Computed values

Co2B (space group I4/mcm), (101) surface, 6.5 Å film
functional: PET-OMat-S (machine-learned potential)
surface formation energy: 2.7 J m-2

thortveitite-type YDS(110) slab, 5.4 Å film
functional: vdW-DF-cx
remark: doubtful: it includes the strain energy of another functional's geometry
surface formation energy: 1.4 J m-2

ordered Ni2Ge0.5Si0.5(100) slab (space group Pmn21, no. 31), 5.6 Å film
functional: r2SCAN+SOC
remark: doubtful: it includes the strain energy of another functional's geometry
surface formation energy: 1.9 J m-2

epsilon-tantalum mononitride(10-10) slab (space group P-62m, no. 189), 16.5 Å film
functional: PET-MAD-S 1.6 (machine-learned potential)
surface formation energy: 2.8 J m-2